Simulation summary

At the transition-state theory on r²SCAN+rVV10 level, the reaction Si-O + NH3 → Si-NH2 + H-O of one molecule with one Si-O bond in Si$_{27}$C$_{18}$O$_{45}$H$_{54}$ model of porous organosilicate glass (SiCOH) with two methyls for every three silicon atoms (attack at the Si of one SiO3C1 unit, 1.62 Å bond taken as typical, leaving O shared by 2 Si with a bridging angle of 152°) (remark: not checked against measurements; the glass is a bond-switching model; may be several orders of magnitude too high; no tunnelling or back reaction) shows a log10 of the rate constant in s⁻¹ (once the molecule is beside the bond, 25 °C) of -21.0 and a log10 of the rate per bond in s⁻¹ (in equilibrium with the gas at 1 bar, 25 °C) of -21.4. According to PBE0-D3(BJ)//ωB97X-D3(BJ), gaseous OsMe2⁻ (quartet, anion of: dimethylosmium) has an electronic energy of the doublet relative to the quartet of 0.16 eV. According to rev-vdW-DF2, Al(N(CH3)2) adsorbed on Al/Sc-terminated Al3Sc(111) has a shortest bond from adsorbate Al to surface Al of 2.61 Å, a Al-N bond length within the adsorbate of 1.80 Å and a C-N bond length within the adsorbate of 1.45 Å. According to r²SCAN+rVV10, an SnS-type monolayer of GeSe (relaxed from a polar start) (remark: not checked against measurements) has a theoretical band gap of 1.58 eV. At the transition-state theory on rev-vdW-DF2//r²SCAN+rVV10 level, the reaction O-H* + Hf(NMe2)4 → O-Hf(NMe2)3* + HNMe2 (Hf(NMe2)4 = tetrakis(dimethylamido)hafnium) at a full inhibitor layer of butanethiol (bound by BuSH + OH* → C4H9S* + H2O; 2.7 per nm²) on amorphous TiO$_{2}$ with 4.1 OH/nm² (lateral cell area 1.46 nm², under 10 Pa of gas) (remark: not checked against measurements; a lower path may exist; a surface atom is drawn up, over an unknown barrier; from a constrained structure, not a true saddle; one patch of a glass that a learned potential made; the top may be a constrained point on the way into the layer; with estimated vibrations) shows a log10 of the rate constant of the reaction from the adsorbed state in s⁻¹ (250 °C) of 2.3. At the DFT-PBEsol level, the band of the bend of SiH bonded to two Cl and O (mixed with the skeletal bend at SiH bonded to two Cl and O; the higher in wavenumber of 2 such; one mode per cell) at the reacting site before the step O-SiHCl2* + H2O → O-SiHCl(OH)* + HCl (earlier: SiHCl3 binds at O-H and loses Cl as HCl) on amorphous SiO$_{2}$ with 4.1 OH/nm² (1.5 nm² surface cell) (remark: not checked against measurements; one small patch, and a learned potential made the glass; rough, from few k-points) shows an infrared intensity (per cell, summed over both in-plane directions) of 190 km/mol. At the r²SCAN+rVV10 level, the reaction B-O + H2O → B-OH + H-O of one molecule with one B-O bond in BPSG dielectric containing three boron and two phosphorus atoms per 14 silicon atoms (represented by Si$_{28}$B$_{6}$P$_{4}$O$_{75}$) (3 typical bonds, averaged) (remark: barely checked against measurements; the glass is a bond-switching model; probably about 0.2 eV too low, to judge by coupled cluster on molecules) shows a transition-state energy (relative to the free gas and the empty glass) of 0.77 eV and an activation barrier (from the molecule's lowest state beside the bond) of 1.33 eV. At the r²SCAN ΔSCF on r²SCAN+rVV10 geometries level, a Hf atom (bonded to 4 O, and to O of the surface) of intact adsorbed Hf(OEt)4 on α-Al$_{2}$O$_{3}$ (0001) (hydroxylated, bridging OH: 15.3 nm⁻²) (coverage = 0.73/nm2) (remark: not checked against measurements; less sure for a transition metal in a compound) shows a core-level Hf 4f7/2 binding-energy shift (relative to Hf bonded to 4 O in gaseous Hf(OEt)4) of -0.49 eV, an initial-state part of the Hf 4f7/2 shift (relative to Hf bonded to 4 O in gaseous Hf(OEt)4) of 0.35 eV and a final-state (screening) part of the Hf 4f7/2 shift (relative to Hf bonded to 4 O in gaseous Hf(OEt)4) of -0.84 eV. At the r²SCAN+rVV10 level, Mo(C6H6)2 adsorbed on a full inhibitor layer of bis(dimethylamino)dimethylsilane (bound by SiMe2(NMe2)2 → SiC4H12N* + C2H6N*; 1.1 per nm²), less one molecule per cell, on bare TiN(100) (1.78 nm² cell) (remark: its electronic state is in doubt) shows a shortest distance from the molecule's C to the surface's Ti of 3.06 Å, a height of the precursor's Mo above the undisturbed layer's top heavy atom of 1.7 Å and a net Bader charge of the adsorbed molecule of -0.06 e. At the r²SCAN+rVV10 level, tetrakis(dimethylamido)zirconium adsorbed on a full inhibitor layer of (dimethylamino)trimethylsilane (bound by SiMe3(NMe2) + H* → SiC3H9* + C2H7N; 3.0 per nm²) on hydroxylated ($\bar{1}$11) surface of monoclinic ZrO$_{2}$, with 4.5 bridging OH groups per nm² (surface cell area 1.33 nm²) (remark: not checked against measurements) shows a molecular adsorption energy (negative if bound) of -0.71 eV. At the PBEsol on rescaled r²SCAN geometries level, C at a vacancy trap site in Pd in Fm$\bar{3}$m (C coordinated by 5 Pd) (remark: not checked against measurements; run without spin, though r2SCAN would give the crystal moments; a site further from the vacancy may bind it more) shows a binding energy of interstitial C to the vacancy (positive if they attract, without zero-point energy) of 0.02 eV and a binding energy of interstitial C to the vacancy (positive if they attract, with zero-point energy from r2SCAN) of 0.01 eV. According to RPBE//rev-vdW-DF2, IrH(PF$_{3}$)$_{3}$ adsorbed on Ir(111) already carrying 5.6 CO adsorbates per square nanometre (supercell area of 1.61 nm²) (remark: the same calculation in rev-vdW-DF2 missed its lab check on clean surfaces) has a formation energy (against Ir(s), HF(g), PH3(g) and H2(g)) of -3.74 eV and a change in adsorption energy from the clean surface (positive if weaker) of 1.47 eV. At the RPBE//r²SCAN+rVV10 level, the reaction H* → H(g) (desorption of a radical) at a surface C atom on H-covered 4H-SiC(000$\bar{1}$) (0.98 nm² supercell) (remark: not checked against measurements) shows a desorption energy of 4.25 eV. At the HSE06 on r²SCAN geometries level, an O atom (bonded to 2 In and 2 Ga; 3.56 Å from the defect) at interstitial H (charge +1; as a hydroxyl; nearest metals In at 2.6 Å, In at 2.8 Å, Ga at 2.8 Å, In at 2.9 Å and Ga at 3.1 Å) in amorphous indium gallium zinc oxide with an atomic ratio of In:Ga:Zn = 2:1:1 (remark: such values missed their lab check; a learned potential made the glass) shows a quadrupole coupling C_Q of ¹⁷O of -3.19 MHz. According to PBEsol ΔSCF on r²SCAN+rVV10 geometries, a Cl atom (in Cl3MoO; bonded to Mo, and to Al of the surface; one of 3 alike) of the adsorbed product of the step MoOCl4 → MoOCl3* + Cl* on bare Al(111) surface (coverage = 0.91/nm2) (remark: its lab check passed, but had no case like this; the product may have lower forms) has a core-level Cl 2p3/2 binding energy (from the Fermi level, calibrated to one measured line) of 198.98 eV. At the scalar-relativistic LDA level, an isolated pair of neutral O and Sr atoms (lowest electronic state found, relative to the separate atoms) (remark: not checked against measurements) shows an interaction energy (1.6 Å apart) of -4.269 eV.